Simulation summary

r²SCAN run on BaCu2Ga2 [C2/c] finished: real dielectric function ε1(633 nm) = -2.3, ε2 at 633 nm = 17
r²SCAN run on Hf3N2 [P-3m1] finished: real dielectric function ε1(633 nm) = 2.0, ε2 at 633 nm = 16